Relaxed structures from a DFT study of Si3H8 adsorbed on Si-terminated tetragonal WSi2(112) precovered with 14.5 Si per nm²

They can include metastable forms and reference structures, such as a clean host or a free molecule. Learned potentials proposed many of the starting structures, and made any amorphous part.

A slab (H8Si81W24), relaxed in rev-vdW-DF2 with the first 48 atoms held:
113
Lattice="12.8777 0 0 -3.2607 9.6582 0 0 0 30" pbc="T T F"
Si 3.079 3.092 6
Si 9.518 3.092 6
Si -0.154 6.311 6
Si 6.285 6.311 6
Si 3.051 9.531 6
Si 9.49 9.531 6
Si 5.51 2.3 6.67
Si 11.949 2.3 6.67
Si 2.276 5.519 6.67
Si 8.715 5.519 6.67
Si -0.957 8.739 6.67
Si 5.482 8.739 6.67
W 1.479 1.485 7.321
W 7.918 1.485 7.321
W 4.685 4.705 7.321
W 11.124 4.705 7.321
W 1.451 7.924 7.321
W 7.89 7.924 7.321
Si 3.887 0.671 7.973
Si 10.326 0.671 7.973
Si 0.654 3.89 7.973
Si 7.093 3.89 7.973
Si 3.86 7.109 7.973
Si 10.299 7.109 7.973
Si 3.085 3.098 8.643
Si 9.524 3.098 8.643
Si -0.148 6.317 8.643
Si 6.29 6.317 8.643
Si 3.057 9.537 8.643
Si 9.496 9.537 8.643
W 5.493 2.283 9.294
W 11.932 2.283 9.294
W 2.26 5.503 9.294
W 8.699 5.503 9.294
W -0.973 8.722 9.294
W 5.465 8.722 9.294
Si 1.462 1.468 9.946
Si 7.901 1.468 9.946
Si 4.668 4.688 9.946
Si 11.107 4.688 9.946
Si 1.435 7.907 9.946
Si 7.874 7.907 9.946
Si 3.893 0.676 10.616
Si 10.332 0.676 10.616
Si 0.66 3.896 10.616
Si 7.099 3.896 10.616
Si 3.866 7.115 10.616
Si 10.304 7.115 10.616
W 3.084 3.093 11.334
W 9.518 3.091 11.271
W -0.17 6.319 11.288
W 6.29 6.316 11.324
W 3.049 9.517 11.284
W 9.492 9.533 11.254
Si 5.502 2.265 11.881
Si 11.921 2.29 11.908
Si 2.258 5.497 11.935
Si 8.709 5.513 11.893
Si -1.009 8.723 11.917
Si 5.471 8.717 11.907
Si 7.941 8.004 12.548
Si 1.454 1.466 12.621
Si 4.665 4.692 12.646
Si 7.929 1.461 12.659
Si 11.098 4.702 12.666
Si 1.421 7.936 12.671
W 3.904 0.692 13.23
W 10.352 0.696 13.244
W 0.638 3.918 13.236
W 7.119 3.867 13.176
W 3.843 7.126 13.274
W 10.289 7.123 13.323
Si -0.24 6.336 13.844
Si 9.537 3.122 13.859
Si 6.282 6.207 13.916
Si 3.031 9.538 13.884
Si 2.958 2.979 13.983
Si -0.49 1.835 14.409
Si 5.447 2.477 14.464
Si 8.652 5.486 14.472
Si 5.391 9.014 14.481
Si -1.231 9.078 14.515
Si 1.982 5.912 14.56
Si 8.613 8.63 14.857
Si -0.619 4.066 15.612
Si 4.687 6.09 15.686
Si 4.605 0.374 15.78
Si 9.555 1.472 15.794
Si 7.655 3.222 15.774
Si 10.733 5.997 15.793
Si 3.283 8.066 16.039
Si 3.869 3.862 16.062
Si 7.052 7.169 16.092
Si 0.142 0.516 16.29
Si 1.584 4.545 16.565
Si -0.664 7.562 16.811
Si 2.381 0.164 16.938
Si 5.563 2.341 16.922
Si 8.542 5.349 16.872
Si 5.429 8.951 16.881
Si 11.515 2.24 17.02
Si 1.54 6.805 17.086
H 8.823 2.666 18.694
H -1.488 5.368 18.659
H 6.15 4.843 19.077
Si 8.994 3.548 19.893
Si 11.082 4.635 19.93
H 7.708 6.495 19.938
Si 7.219 5.091 20.094
H -0.672 3.691 20.206
H -1.836 5.653 21.029
H 8.97 2.647 21.095
H 6.607 4.96 21.455

A slab (H8Si81W24), relaxed in rev-vdW-DF2 with the first 48 atoms held:
113
Lattice="12.8777 0 0 -3.2607 9.6582 0 0 0 30" pbc="T T F"
Si 3.079 3.092 6
Si 9.518 3.092 6
Si -0.154 6.311 6
Si 6.285 6.311 6
Si 3.051 9.531 6
Si 9.49 9.531 6
Si 5.51 2.3 6.67
Si 11.949 2.3 6.67
Si 2.276 5.519 6.67
Si 8.715 5.519 6.67
Si -0.957 8.739 6.67
Si 5.482 8.739 6.67
W 1.479 1.485 7.321
W 7.918 1.485 7.321
W 4.685 4.705 7.321
W 11.124 4.705 7.321
W 1.451 7.924 7.321
W 7.89 7.924 7.321
Si 3.887 0.671 7.973
Si 10.326 0.671 7.973
Si 0.654 3.89 7.973
Si 7.093 3.89 7.973
Si 3.86 7.109 7.973
Si 10.299 7.109 7.973
Si 3.085 3.098 8.643
Si 9.524 3.098 8.643
Si -0.148 6.317 8.643
Si 6.29 6.317 8.643
Si 3.057 9.537 8.643
Si 9.496 9.537 8.643
W 5.493 2.283 9.294
W 11.932 2.283 9.294
W 2.26 5.503 9.294
W 8.699 5.503 9.294
W -0.973 8.722 9.294
W 5.465 8.722 9.294
Si 1.462 1.468 9.946
Si 7.901 1.468 9.946
Si 4.668 4.688 9.946
Si 11.107 4.688 9.946
Si 1.435 7.907 9.946
Si 7.874 7.907 9.946
Si 3.893 0.676 10.616
Si 10.332 0.676 10.616
Si 0.66 3.896 10.616
Si 7.099 3.896 10.616
Si 3.866 7.115 10.616
Si 10.304 7.115 10.616
W 9.487 9.532 11.236
W 3.085 3.093 11.331
W 9.516 3.084 11.259
W -0.158 6.322 11.273
W 6.282 6.317 11.336
W 3.044 9.515 11.306
Si 5.512 2.259 11.897
Si 11.925 2.279 11.914
Si 2.259 5.501 11.918
Si 8.715 5.508 11.891
Si -1.03 8.748 11.931
Si 5.47 8.713 11.922
Si 1.44 1.465 12.594
Si 4.695 4.712 12.629
Si 11.102 4.68 12.646
Si 7.953 7.996 12.566
Si 7.927 1.46 12.683
Si 1.422 7.929 12.681
W 10.362 0.702 13.232
W 0.648 3.911 13.2
W 7.141 3.873 13.191
W 10.322 7.097 13.245
W 3.872 0.71 13.254
W 3.836 7.116 13.32
Si -0.204 6.25 13.811
Si 9.563 3.117 13.85
Si 6.34 6.227 13.949
Si 3.012 9.518 13.937
Si 2.972 3.073 13.976
Si -0.503 1.845 14.46
Si 5.437 2.575 14.488
Si 8.751 5.492 14.485
Si -0.82 8.565 14.513
Si 5.383 9.059 14.489
Si 2.062 5.714 14.584
Si 8.83 8.752 14.772
Si 2.675 1.244 15.596
Si -0.484 4.116 15.658
Si 4.78 6.004 15.711
Si 9.669 1.467 15.805
Si 7.775 3.291 15.796
Si -2.033 6.103 15.838
Si 4.919 0.441 15.985
Si 7.206 7.252 16.04
Si 3.446 7.926 16.066
Si 3.806 3.842 16.174
Si 0.459 0.546 16.279
Si 1.587 4.701 16.824
Si 1.346 6.994 16.766
Si 8.65 5.402 16.906
Si -0.826 8.044 16.858
Si 5.539 8.954 16.888
Si 11.699 2.213 16.997
Si 5.689 2.506 16.956
H -1.051 5.606 18.659
H 9.309 8.332 18.703
H 2.067 1.233 18.886
H 0.383 9.268 19.763
Si 2.275 0.186 19.938
Si -1.715 6.003 19.942
Si -2.643 8.166 19.869
H 10.126 4.977 20.267
H -0.668 5.979 21.012
H 9.396 8.295 21.11
H 2.231 0.865 21.273

A slab (H8Si81W24), relaxed in rev-vdW-DF2 with the first 48 atoms held:
113
Lattice="12.8777 0 0 -3.2607 9.6582 0 0 0 30" pbc="T T F"
Si 3.079 3.092 6
Si 9.518 3.092 6
Si -0.154 6.311 6
Si 6.285 6.311 6
Si 3.051 9.531 6
Si 9.49 9.531 6
Si 5.51 2.3 6.67
Si 11.949 2.3 6.67
Si 2.276 5.519 6.67
Si 8.715 5.519 6.67
Si -0.957 8.739 6.67
Si 5.482 8.739 6.67
W 1.479 1.485 7.321
W 7.918 1.485 7.321
W 4.685 4.705 7.321
W 11.124 4.705 7.321
W 1.451 7.924 7.321
W 7.89 7.924 7.321
Si 3.887 0.671 7.973
Si 10.326 0.671 7.973
Si 0.654 3.89 7.973
Si 7.093 3.89 7.973
Si 3.86 7.109 7.973
Si 10.299 7.109 7.973
Si 3.085 3.098 8.643
Si 9.524 3.098 8.643
Si -0.148 6.317 8.643
Si 6.29 6.317 8.643
Si 3.057 9.537 8.643
Si 9.496 9.537 8.643
W 5.493 2.283 9.294
W 11.932 2.283 9.294
W 2.26 5.503 9.294
W 8.699 5.503 9.294
W -0.973 8.722 9.294
W 5.465 8.722 9.294
Si 1.462 1.468 9.946
Si 7.901 1.468 9.946
Si 4.668 4.688 9.946
Si 11.107 4.688 9.946
Si 1.435 7.907 9.946
Si 7.874 7.907 9.946
Si 3.893 0.676 10.616
Si 10.332 0.676 10.616
Si 0.66 3.896 10.616
Si 7.099 3.896 10.616
Si 3.866 7.115 10.616
Si 10.304 7.115 10.616
W 3.084 3.092 11.334
W 9.518 3.091 11.271
W -0.171 6.319 11.287
W 6.29 6.316 11.325
W 3.049 9.517 11.284
W 9.492 9.533 11.254
Si 5.502 2.264 11.88
Si 11.921 2.289 11.909
Si 2.257 5.497 11.934
Si 8.709 5.514 11.892
Si -1.008 8.724 11.916
Si 5.471 8.717 11.908
Si 1.453 1.466 12.623
Si 4.663 4.692 12.646
Si 7.941 8.005 12.55
Si 7.93 1.46 12.66
Si 11.098 4.702 12.666
Si 1.422 7.937 12.671
W 3.905 0.693 13.232
W 10.353 0.697 13.246
W 0.637 3.917 13.233
W 7.119 3.867 13.174
W 3.844 7.126 13.272
W 10.291 7.126 13.325
Si -0.24 6.333 13.842
Si 9.536 3.12 13.858
Si 6.283 6.204 13.916
Si 3.033 9.538 13.885
Si 2.956 2.98 13.984
Si -0.493 1.841 14.415
Si 5.442 2.482 14.462
Si 8.664 5.477 14.469
Si 5.392 9.013 14.482
Si -1.235 9.08 14.515
Si 1.98 5.912 14.557
Si 8.617 8.637 14.861
Si -0.613 4.072 15.617
Si 4.681 6.095 15.682
Si 4.603 0.379 15.784
Si 9.552 1.474 15.798
Si 7.652 3.217 15.77
Si 10.737 5.998 15.803
Si 3.283 8.077 16.045
Si 3.861 3.868 16.061
Si 7.057 7.164 16.079
Si 0.119 0.53 16.313
Si 1.583 4.563 16.57
Si -0.679 7.579 16.833
Si 2.368 0.182 16.923
Si 5.557 2.35 16.918
Si 8.541 5.334 16.862
Si 5.434 8.948 16.882
Si 11.498 2.263 17.038
Si 1.526 6.823 17.077
H 8.622 2.736 18.781
H 6.04 5.427 18.858
H 8.371 8.017 18.94
H 10.022 6.389 19.654
Si 7.011 5.275 19.991
Si 8.67 6.955 19.953
Si 7.935 3.112 20.056
H 6.882 2.091 20.347
H 8.949 3.071 21.155
H 6.221 5.438 21.259
H 8.736 7.606 21.3

A slab (H8Si81W24), relaxed in rev-vdW-DF2 with the first 48 atoms held:
113
Lattice="12.8777 0 0 -3.2607 9.6582 0 0 0 30" pbc="T T F"
Si 3.079 3.092 6
Si 9.518 3.092 6
Si -0.154 6.311 6
Si 6.285 6.311 6
Si 3.051 9.531 6
Si 9.49 9.531 6
Si 5.51 2.3 6.67
Si 11.949 2.3 6.67
Si 2.276 5.519 6.67
Si 8.715 5.519 6.67
Si -0.957 8.739 6.67
Si 5.482 8.739 6.67
W 1.479 1.485 7.321
W 7.918 1.485 7.321
W 4.685 4.705 7.321
W 11.124 4.705 7.321
W 1.451 7.924 7.321
W 7.89 7.924 7.321
Si 3.887 0.671 7.973
Si 10.326 0.671 7.973
Si 0.654 3.89 7.973
Si 7.093 3.89 7.973
Si 3.86 7.109 7.973
Si 10.299 7.109 7.973
Si 3.085 3.098 8.643
Si 9.524 3.098 8.643
Si -0.148 6.317 8.643
Si 6.29 6.317 8.643
Si 3.057 9.537 8.643
Si 9.496 9.537 8.643
W 5.493 2.283 9.294
W 11.932 2.283 9.294
W 2.26 5.503 9.294
W 8.699 5.503 9.294
W -0.973 8.722 9.294
W 5.465 8.722 9.294
Si 1.462 1.468 9.946
Si 7.901 1.468 9.946
Si 4.668 4.688 9.946
Si 11.107 4.688 9.946
Si 1.435 7.907 9.946
Si 7.874 7.907 9.946
Si 3.893 0.676 10.616
Si 10.332 0.676 10.616
Si 0.66 3.896 10.616
Si 7.099 3.896 10.616
Si 3.866 7.115 10.616
Si 10.304 7.115 10.616
W 9.487 9.532 11.236
W 3.085 3.093 11.333
W 9.516 3.084 11.259
W -0.158 6.322 11.274
W 6.281 6.317 11.334
W 3.045 9.516 11.306
Si 5.512 2.258 11.897
Si 11.925 2.28 11.914
Si 2.258 5.501 11.918
Si 8.715 5.508 11.89
Si -1.03 8.748 11.934
Si 5.47 8.714 11.921
Si 1.439 1.46 12.6
Si 4.695 4.712 12.626
Si 11.102 4.679 12.648
Si 7.953 7.994 12.564
Si 7.927 1.461 12.683
Si 1.422 7.932 12.678
W 10.364 0.701 13.232
W 0.648 3.913 13.203
W 7.141 3.874 13.191
W 10.321 7.095 13.245
W 3.872 0.709 13.257
W 3.835 7.119 13.317
Si -0.206 6.254 13.809
Si 9.565 3.118 13.851
Si 6.337 6.229 13.944
Si 3.015 9.52 13.934
Si 2.975 3.076 13.978
Si -0.487 1.818 14.451
Si 5.438 2.577 14.489
Si 8.744 5.5 14.48
Si -0.826 8.559 14.536
Si 5.384 9.057 14.488
Si 2.062 5.727 14.579
Si 8.838 8.752 14.768
Si 2.681 1.249 15.596
Si -0.481 4.108 15.648
Si 4.78 6.011 15.711
Si 9.658 1.466 15.799
Si 7.775 3.299 15.796
Si -2.035 6.088 15.841
Si 4.929 0.449 15.982
Si 7.198 7.257 16.032
Si 3.436 7.93 16.065
Si 3.811 3.849 16.175
Si 0.483 0.508 16.309
Si 1.593 4.712 16.805
Si 1.33 7.002 16.772
Si 11.706 2.187 16.946
Si 8.645 5.41 16.897
Si -0.866 8.036 16.895
Si 5.53 8.96 16.887
Si 5.697 2.512 16.958
H -1.241 5.128 18.506
H 9.02 2.519 18.648
H 1.381 2.96 18.973
Si -1.415 4.344 19.774
Si 9.377 3.259 19.899
H -0.102 1.422 20.128
Si 0.372 2.837 20.079
H 8.279 4.222 20.214
H -1.378 5.346 20.893
H 9.459 2.257 21.009
H 1.079 3.146 21.363

A slab (H8Si81W24), relaxed in rev-vdW-DF2 with the first 48 atoms held:
113
Lattice="12.8777 0 0 -3.2607 9.6582 0 0 0 30" pbc="T T F"
Si 3.079 3.092 6
Si 9.518 3.092 6
Si -0.154 6.311 6
Si 6.285 6.311 6
Si 3.051 9.531 6
Si 9.49 9.531 6
Si 5.51 2.3 6.67
Si 11.949 2.3 6.67
Si 2.276 5.519 6.67
Si 8.715 5.519 6.67
Si -0.957 8.739 6.67
Si 5.482 8.739 6.67
W 1.479 1.485 7.321
W 7.918 1.485 7.321
W 4.685 4.705 7.321
W 11.124 4.705 7.321
W 1.451 7.924 7.321
W 7.89 7.924 7.321
Si 3.887 0.671 7.973
Si 10.326 0.671 7.973
Si 0.654 3.89 7.973
Si 7.093 3.89 7.973
Si 3.86 7.109 7.973
Si 10.299 7.109 7.973
Si 3.085 3.098 8.643
Si 9.524 3.098 8.643
Si -0.148 6.317 8.643
Si 6.29 6.317 8.643
Si 3.057 9.537 8.643
Si 9.496 9.537 8.643
W 5.493 2.283 9.294
W 11.932 2.283 9.294
W 2.26 5.503 9.294
W 8.699 5.503 9.294
W -0.973 8.722 9.294
W 5.465 8.722 9.294
Si 1.462 1.468 9.946
Si 7.901 1.468 9.946
Si 4.668 4.688 9.946
Si 11.107 4.688 9.946
Si 1.435 7.907 9.946
Si 7.874 7.907 9.946
Si 3.893 0.676 10.616
Si 10.332 0.676 10.616
Si 0.66 3.896 10.616
Si 7.099 3.896 10.616
Si 3.866 7.115 10.616
Si 10.304 7.115 10.616
W 3.083 3.093 11.333
W 9.518 3.091 11.271
W -0.171 6.319 11.287
W 6.29 6.316 11.327
W 3.049 9.517 11.284
W 9.492 9.533 11.254
Si 5.502 2.265 11.88
Si 11.921 2.29 11.909
Si 2.257 5.497 11.934
Si 8.709 5.514 11.893
Si -1.008 8.723 11.917
Si 5.471 8.717 11.908
Si 1.453 1.466 12.621
Si 4.663 4.692 12.646
Si 7.941 8.005 12.55
Si 7.929 1.46 12.66
Si 11.098 4.703 12.665
Si 1.421 7.937 12.671
W 3.905 0.693 13.229
W 10.353 0.696 13.246
W 0.637 3.918 13.233
W 7.119 3.866 13.175
W 3.843 7.126 13.271
W 10.291 7.125 13.326
Si -0.24 6.334 13.843
Si 9.536 3.119 13.86
Si 6.282 6.204 13.918
Si 3.03 9.539 13.885
Si 2.956 2.981 13.982
Si -0.491 1.84 14.412
Si 5.44 2.482 14.462
Si 8.665 5.473 14.471
Si 5.388 9.015 14.481
Si -1.237 9.087 14.514
Si 1.98 5.913 14.556
Si 8.614 8.633 14.861
Si -0.615 4.069 15.617
Si 4.677 6.096 15.68
Si 4.597 0.38 15.782
Si 9.555 1.473 15.8
Si 7.651 3.214 15.773
Si 10.737 5.997 15.804
Si 3.278 8.079 16.045
Si 3.862 3.868 16.06
Si 7.052 7.163 16.082
Si 0.127 0.525 16.304
Si 1.583 4.56 16.566
Si -0.676 7.577 16.825
Si 2.371 0.178 16.928
Si 5.556 2.349 16.92
Si 8.536 5.335 16.869
Si 5.43 8.948 16.881
Si 11.508 2.254 17.035
Si 1.528 6.819 17.081
H 8.466 8.382 18.524
H 8.038 2.738 19
H 6.298 5.746 19.187
H 10.301 7.029 19.338
H 10.068 3.933 19.589
Si 8.93 7.535 19.672
Si 8.648 3.684 19.986
Si 7.477 5.728 20.114
H 9.049 8.422 20.872
H 8.649 3.013 21.325
H 6.936 5.89 21.505

A slab (H8Si81W24), relaxed in rev-vdW-DF2 with the first 48 atoms held:
113
Lattice="12.8777 0 0 -3.2607 9.6582 0 0 0 30" pbc="T T F"
Si 3.079 3.092 6
Si 9.518 3.092 6
Si -0.154 6.311 6
Si 6.285 6.311 6
Si 3.051 9.531 6
Si 9.49 9.531 6
Si 5.51 2.3 6.67
Si 11.949 2.3 6.67
Si 2.276 5.519 6.67
Si 8.715 5.519 6.67
Si -0.957 8.739 6.67
Si 5.482 8.739 6.67
W 1.479 1.485 7.321
W 7.918 1.485 7.321
W 4.685 4.705 7.321
W 11.124 4.705 7.321
W 1.451 7.924 7.321
W 7.89 7.924 7.321
Si 3.887 0.671 7.973
Si 10.326 0.671 7.973
Si 0.654 3.89 7.973
Si 7.093 3.89 7.973
Si 3.86 7.109 7.973
Si 10.299 7.109 7.973
Si 3.085 3.098 8.643
Si 9.524 3.098 8.643
Si -0.148 6.317 8.643
Si 6.29 6.317 8.643
Si 3.057 9.537 8.643
Si 9.496 9.537 8.643
W 5.493 2.283 9.294
W 11.932 2.283 9.294
W 2.26 5.503 9.294
W 8.699 5.503 9.294
W -0.973 8.722 9.294
W 5.465 8.722 9.294
Si 1.462 1.468 9.946
Si 7.901 1.468 9.946
Si 4.668 4.688 9.946
Si 11.107 4.688 9.946
Si 1.435 7.907 9.946
Si 7.874 7.907 9.946
Si 3.893 0.676 10.616
Si 10.332 0.676 10.616
Si 0.66 3.896 10.616
Si 7.099 3.896 10.616
Si 3.866 7.115 10.616
Si 10.304 7.115 10.616
W 9.49 9.535 11.23
W 3.085 3.095 11.3
W 9.511 3.078 11.255
W -0.152 6.333 11.32
W 6.285 6.316 11.323
W 3.041 9.512 11.318
Si 5.501 2.255 11.9
Si 11.917 2.277 11.905
Si 2.263 5.506 11.914
Si 8.717 5.495 11.886
Si -1.017 8.741 11.945
Si 5.469 8.711 11.92
Si 1.447 1.492 12.572
Si 4.691 4.698 12.629
Si 7.953 7.998 12.55
Si 7.913 1.452 12.699
Si 11.099 4.67 12.652
Si 1.436 7.949 12.691
W 10.359 0.694 13.229
W 0.654 3.919 13.178
W 7.133 3.871 13.194
W 10.303 7.089 13.236
W 3.856 0.731 13.268
W 3.86 7.103 13.323
Si 9.562 3.11 13.845
Si 6.34 6.245 13.919
Si -0.196 6.256 13.893
Si 2.975 3.106 13.969
Si 2.969 9.496 14.002
Si -0.512 1.903 14.434
Si 5.42 2.573 14.5
Si 2.242 5.534 14.52
Si 8.698 5.515 14.468
Si -1.163 8.847 14.494
Si 5.363 9.063 14.486
Si 8.792 8.714 14.768
Si 2.72 1.378 15.677
Si -0.373 4.135 15.683
Si 4.869 5.974 15.741
Si 9.71 1.459 15.795
Si 7.785 3.274 15.795
Si 10.856 5.95 15.754
Si 7.223 7.238 16.046
Si 4.85 0.358 16.114
Si 0.474 0.589 16.146
Si -0.147 7.453 16.079
Si 3.541 7.86 16.097
Si 3.784 3.879 16.298
Si 1.693 5.086 16.787
Si 5.678 2.481 16.939
Si 8.67 5.391 16.888
Si 5.59 8.944 16.878
Si 11.746 2.231 16.994
Si 1.708 7.412 17.565
H 9.476 8.16 18.254
H -0.867 5.622 18.538
H 3.043 0.304 18.594
Si -2.655 8.101 19.554
Si 2.068 0.276 19.729
H 1.3 1.559 19.72
Si -1.589 6.015 19.79
H 10.296 4.946 20.114
H 9.211 8.223 20.654
H -0.582 6.09 20.893
H 2.836 0.177 21.007
